skutterudite Sn3Ir2S3 / r2SCAN+rVV10 / formation energy per atom -0.57 eV per atom
Ga2GeO5 in Pnnm / DFT-HSE06 / 300 K lattice thermal conductivity (LTC) along a from the Peierls–Boltzmann equation using HSE06 3.07 W/(m K) / κ_L along b at 300 K (BTE, HSE06) 4.19 W/(m K) / lattice part of the thermal conductivity parallel to c at 300 K (Boltzmann transport theory, HSE06 hybrid DFT) 5.29 W/(m K) / HSE06 BTE mean free path Λ_50 at 50% thermal conductivity accumulation at 300 K 35.8 nm / direction-averaged LTC in the isotopically pure limit at 300 K (phonon BTE at the HSE06 level) 4.22 W/(m K) / four-phonon scattering rate normalized to the total rate for heat-carrying phonons at 300 K (BTE at the HSE06 level) 13.1 %
DyFe2B6 in Immm, double counting: fixed, bands: r2scan, kelvin: 600, wavelength: 5000 / r2SCAN+DMFT at 600 K with a fixed double counting (remark: 4f levels left out) / band gap in the paramagnetic state (DMFT optics) 0.0 eV / DMFT reflectance at 5000 nm 79 % / absorption coefficient at a wavelength of 5000 nm from dynamical mean-field theory 21.3 per μm / ∫σ_DMFT(ω)dω/∫σ_band(ω)dω for ħω below 0.5 eV 91 % / flat-surface solar absorptivity calculated by DMFT 46 % / light transmittance τ_v (metal film, thickness 10 nm, DMFT) 32 %
MgAgP in F-43m, carriers: electrons / DFT-HSE06 / HSE06 electron effective mass along the lightest direction 0.09 m_0 / HSE06 electron effective mass along the heaviest direction 0.09 m_0 / assured DOS mass m_d* for electrons from HSE06 0.08 m_0 / N_v*K* (electrons, HSE06) 0.9 / assured N_v*K* for electrons (HSE06) 0.9 / HSE06 minimum direct CB1–CB2 splitting near the CBM 2.92 eV
Hg2TeF5 in P41212 / DFT-r2SCAN / width of the transparency window above the lowest plasmon 2.89 eV / width of the energy window where the principal components of Re ε differ in sign 1.86 eV / metric chroma (C*) 68 / L* 59 / a* value 33 / colour coordinate b* 59
Ti3AuN in Pm-3m / DFT-PBEsol (remark: the magnetic order is undecided) / magnetic moment 0.10 Bohr magnetons per atom
BaPb in Cmcm, (010) surface / DFT-r2SCAN / surface energy γ 0.28 J/m^2
chalcopyrite zinc germanium phosphide in I-42d / DFT-r2SCAN / m*_e along the lightest axis 0.32 m_0 / maximum directional electron effective mass 0.48 m_0 / conduction-band density of states effective mass 1.12 m_0 / energy separation to the next conduction band at the CBM 0.37 eV / smallest splitting between the lowest and next conduction bands near the conduction band minimum 0.00 eV / splitting between the spin-up and spin-down conduction band minima 0.00 eV
LaBO3 in Pnma / DFT-r2SCAN / shear elastic modulus 52 GPa / E-modulus 135 GPa
Co2BeSi in Fm-3m / DFT-r2SCAN / magnetic moment 0.00 Bohr magnetons per atom
Li3AgPb2Te4 in P-3m1 / r2SCAN+rVV10 / formation energy per atom -0.71 eV per atom
Li2HfTiIr2GeSi in P-4m2, temperature: 900, bands: hse06, carriers: holes, doping: 19 / strained cells' stresses (r2SCAN) / longitudinal (P-wave) modulus fed into AMSET 291 GPa
NaYMg2S4 in P-3m1, temperature: 300 / Boltzmann equation in PET-MAD, on a structure that the potential relaxed and DFT didn't / relative coherence contribution to the lattice thermal conductivity at 300 K (BTE, machine-learned potential) 2.00 % / τ_4ph⁻¹/τ_tot⁻¹ for heat-carrying phonons at T = 300 K (machine-learned potential, Boltzmann equation) 11.0 % / phonon mean-free-path at a normalised accumulated thermal conductivity of 0.5 at 300 K (Peierls–Boltzmann equation, ML interatomic potential) 26.2 nm / phonon thermal conductivity along a at 300 K from the BTE with MLIP force constants 9.63 W/(m K) / κ_L along b at 300 K (BTE, MLIP) 9.63 W/(m K) / lattice thermal conductivity along [001] at 300 K obtained by solving the BTE with MLIP force constants 2.70 W/(m K)
Lu4HfGe2O12 in Pmmn / DFT-r2SCAN / lattice thermal conductivity along the most conductive direction at 300 K (BTE, r2SCAN) 14.15 W/(m K)
Y4NiRh2Pd in R-3m / DFT-PBEsol / formation energy per atom -0.71 eV per atom
Re2RuB in Cmcm / DFT-r2SCAN / density ρ 16.60 g cm⁻³ / signed distance to the hull of all other phases (positive above) 48 meV per atom / cohesion energy 6.99 eV per atom / density of states at the Fermi level 0.57 per eV per atom
ZnTi2N3 in C2/m / DFT-r2SCAN / bulk modulus B_0 257 GPa
cubic strontium hafnate(310) surface in Pm-3m / DFT-r2SCAN / surface energy γ 1.49 J/m^2
MgIn2SnAs4 in I-42m / DFT-HSE06 / calculated minimum direct energy gap 0.92 eV
CdSc2O4 in Fd-3m / DFT-r2SCAN / calculated minimum direct energy gap 3.44 eV
NaAu4Ga2 in P21/c, (10-2) surface / r2SCAN+rVV10 / surface energy γ 0.97 J/m^2
Mn3P in I4mm / DFT-r2SCAN / magnetic moment 0.00 Bohr magnetons per atom
TmGaF6 in Fm-3m / DFT-r2SCAN / density ρ 4.53 g cm⁻³ / signed distance to the hull of all other phases (positive above) 32 meV per atom
La2CuSi3 in P-6m2 / DFT-r2SCAN / density ρ 5.49 g cm⁻³ / signed distance to the hull of all other phases (positive above) 97 meV per atom / cohesion energy 5.01 eV per atom / density of states at the Fermi level 0.47 per eV per atom